DFT results

W3TaFe8 (P3m1)
functional: GGA-PBE
remark: doubtful
heat of formation: -0.07 eV/atom

rock-salt lanthanum arsenide, -1.5% (110) biaxial strain, out-of-plane dimension fixed
functional: GGA-PBE
average nearest-neighbor distance: 3.051 Å
minimum distance from La to its nearest neighbors: 3.051 Å
distance from La to its farthest first-shell neighbor: 3.074 Å

gallium nitride (Fm-3m, #225), with the lattice vectors of ScN
functional: WC
N(E) within ~0.2 eV of E_F: 0.264 states/eV per atom
⟨v_F⟩: 3.096 10⁵ m/s

SnSSe, sheet, on the lattice of MoSSe
functional: GGA-PBE
calculated E_gap: 0.00 eV

ordered Si0.5Ge0.5 (P3m1, #156), uniaxially strained by +0.5% along [1-100]
functional: Tersoff (force field)
volume per atom: 21.3 Å3/atom

rock-salt sodium chloride
functional: GGA-PBEsol
calculated E_gap: 5.00 eV
experiment: band gap 8.5 eV (rock-salt, approximate)

TaMoSe2Te2 (P3m1, #156), +1.6% (0001) biaxial strain
functional: rev-vdW-DF2
calculated E_gap: 0.00 eV

CoFe (R-3m, #166)
functional: GGA-PBEsol
⟨v_F⟩: 2.713 10⁵ m/s
maximum local spin moment: 2.359 μB
experiment: CoFe (Pm-3m): ordered moment 2.8 μB (for Fe, ordered alloy, approximate, neutron diffraction and magnetization)

NbGeC2 (P6_3mc, #186), external pressure of 6 GPa
functional: WC
remark: doubtful
DOS(E_F): 0.408 states/eV per atom

perovskite BaZrS3 (Pnma), -3% biaxial strain in the (010) plane
functional: GGA-PBE
conduction-band effective mass: 0.27 m₀

Si4GeSn3 (Cm)
functional: GGA-PBEsol
calculated E_gap: 0.00 eV

Pb3Sn2S2Se3 (R3m, #160), +1.5% (001) biaxial strain
functional: GGA-PBEsol
energy relative to the unstrained structure: 2.848 meV/atom
average of the two in-plane principal stresses (tension taken as positive): 1.138 GPa

BaSiCS, nanosheet, with the lattice vectors of PbSiCS
functional: r²SCAN
remark: doubtful
electron affinity χ: 4.73 eV

SnOS (P2_13, #198)
functional: r2SCAN+rVV10
calculated E_gap: 0.53 eV

ZrSi2O6 (C2, #5), uniaxially strained by -1% along [100]
functional: GGA-PBE
volume per atom: 16.3 Å3/atom

Pb2AsTaO6 (P4/mmm, #123), external pressure of 8 GPa
functional: PET-OMAD-S (machine-learned potential)
volume per atom: 12.8 Å3/atom

cubic perovskite BTO
functional: r²SCAN
density ρ: 6.077 g/cc
average nearest-neighbor distance: 2.163 Å
unit-cell parameter a: 3.994 Å
shortest interatomic distance involving Ti: 1.997 Å
experiment: density 6.02 g/cm³ (cubic), a = 4.012 Å (perovskite)

hexagonal Laves phase zirconium dialuminide, external pressure of 4.5 GPa
functional: GGA-PBE
volume per atom: 17.1 Å3/atom

ordered Ge0.5Si0.5O2 (C222_1, #20)
functional: HSE
calculated minimum direct energy gap: 5.957 eV

Mg3Zn4S2Se5 (R3m, #160), +3.38% shear, axes [1-100] and [0001]
functional: GGA-PBE
average nearest-neighbor distance: 2.466 Å
minimum distance from Se to its nearest neighbors: 2.478 Å
distance from Se to its farthest first-shell neighbor: 2.598 Å

Ag2Cu3NiSn2 (Pm, #6), uniaxially strained by +2% along [001]
functional: MACE-MPA-0 (machine-learned potential)
volume per atom: 15.9 Å3/atom

BeZnTe2 (P3m1, #156)
functional: GGA-PBEsol
unit-cell parameter a: 4.115 Å
lattice parameter c: 6.813 Å
density ρ: 5.477 g/cc
average nearest-neighbor distance: 2.487 Å

TaSi3C2Ge2 (P3m1)
functional: GFN1-xTB (tight binding)
volume per atom: 16.4 Å3/atom

MgZn5O6 (P31m, #157)
functional: GGA-PBE
volume per atom: 12.4 Å3/atom